Computed values

Task: estimate the r²SCAN-D4//ωB97X-D3(BJ) result for the gas-phase dissociative ionization e⁻ + H3PO3 → PO(OH)2 + H⁺ + 2 e⁻ (parent molecule: phosphonic acid) (remark: not checked against measurements).
Answer: thermochemical threshold energy at 0 K 17.30 eV

Q: What does PBE0-D3(BJ)//ωB97X-D3(BJ) give for the gas-phase EI fragmentation WCl₂(NH₂) + e⁻ → [WCl(NH₂)]⁺ + Cl + 2e⁻ (remark: not checked against measurements)?
A: The thermochemical threshold energy at 0 K is 11.89 eV.

Q: What does ωB97M-V//ωB97X-D3(BJ) give for the gas-phase ion-pair formation e⁻ + InHEt → InEt⁺ + H⁻ + e⁻ (remark: not checked against measurements)?
A: The thermochemical threshold energy at 0 K is 7.67 eV.

Task: estimate the B2GP-PLYP-D3(BJ)//ωB97X-D3(BJ) result for the gas-phase reaction e + SiH₂(NH₂) → NH₂⁺ + SiH₂ + 2e (remark: not checked against measurements).
Answer: thermochemical threshold energy at 0 K 14.57 eV

Q: What does PBE0-D3(BJ)//ωB97X-D3(BJ) give for dissociative electron attachment to gas-phase RhBr(CO)₂ producing RhBr(CO)⁻ and CO (remark: not checked against measurements)?
A: The thermochemical threshold energy at 0 K is -0.80 eV.

Q: What does ωB97M-V//ωB97X-D3(BJ) give for the gas-phase dissociative electron attachment e⁻ + RuCp → Ru + Cp⁻ (remark: not checked against measurements; an atom's spin-orbit lowering may be too small)?
A: The thermochemical threshold energy at 0 K is 1.54 eV.

Q: What does r²SCAN-D4//ωB97X-D3(BJ) give for the dissociative attachment process e + Ga(O)H → O⁻ + GaH in the gas phase (remark: not checked against measurements)?
A: The thermochemical threshold energy at 0 K is 3.07 eV.

Task: estimate the r²SCAN-D4//ωB97X-D3(BJ) result for the reaction PtOF₂(g) + e⁻ → PtOF⁺(g) + F⁻(g) + e⁻ (remark: not checked against measurements).
Answer: thermochemical threshold energy at 0 K 10.46 eV

Task: estimate the CCSD(T)//ωB97X-D3(BJ) result for the gas-phase EI fragmentation NbO(NH₂) + e⁻ → [Nb(NH₂)]⁺ + O + 2e⁻ (remark: not checked against measurements; some of this molecule's thresholds have a large triples correction).
Answer: thermochemical threshold energy at 0 K 14.08 eV

Q: What does ωB97M-V//ωB97X-D3(BJ) give for the gas-phase dissociative electron attachment e⁻ + MoO2Cl2(NMe3) → MoOCl2(NMe3) + O⁻ (remark: not checked against measurements; a ground state's spin is unsure)?
A: The thermochemical threshold energy at 0 K is 3.78 eV.

Q: What does r²SCAN-D4//ωB97X-D3(BJ) give for the gas-phase dissociative electron attachment e⁻ + Si(OMe)3(OiPr) → Si(OMe)2(OiPr) + OCH3⁻ (remark: not checked against measurements)?
A: The thermochemical threshold energy at 0 K is 3.57 eV.

Q: What does ωB97M-V//ωB97X-D3(BJ) give for dissociative electron attachment to gas-phase Fe(CO)₄(NH₃) producing Fe(CO)₄⁻ and NH₃ (remark: not checked against measurements; the double hybrid and the other functionals disagree)?
A: The thermochemical threshold energy at 0 K is -1.05 eV.